| compound | space group | case | functional | result |
|---|---|---|---|---|
| V2Ta2Mg2O9 | P-3c1, No. 165 | - | HSE06 hybrid DFT | maximum local magnetic moment 2.13 μB; magnetization 0.00 T; ferromagnetic stabilization energy relative to the lowest competing magnetic order -41 meV per magnetic atom |
| Mg5CuGdSr5O12 | P21/m, No. 11 | - | r2SCAN meta-GGA | ΔE_f -2.78 eV/atom |
| Cu8Pt19Pd4Ir | Cmmm, No. 65 | - | r2SCAN meta-GGA | G-modulus 86 GPa; elastic modulus 230 GPa |
| SnFe8Se18 | P21/c, No. 14 | - | r2SCAN+rVV10 | V/N 17.2 Å³ per atom |
| Co7Mn3Si2 | Immm, No. 71 | - | r2SCAN meta-GGA | ΔE_f -0.34 eV/atom |
| ZrCaLi2F8 | I-4, No. 82 | - | HSE06 hybrid DFT | net magnetization 0.00 Bohr magnetons per atom |
| Ca2SrF6 | P-6, No. 174 | - | HSE06 hybrid DFT | computed energy gap 9.24 eV |
| Pt8Zr3Sc4 | Pm-3m, No. 221 | - | r2SCAN meta-GGA | net magnetization 0.00 Bohr magnetons per atom |
| HfMgY2Te6 | P-31m, No. 162 | - | r2SCAN+rVV10 | computed energy gap 0.85 eV |
| Li12Nb2Sb2O17 | Cm, No. 8 | - | HSE06 hybrid DFT | computed energy gap 5.18 eV |
| In3Hf2Sc7Sr2C3O2 | P4mm, No. 99 | - | r2SCAN meta-GGA | bulk modulus B 77 GPa |
| NiCu2Si | P21/m, No. 11 | (101) slab, non-spin-polarized | r2SCAN meta-GGA | surface energy per unit area 1.58 J m-2 |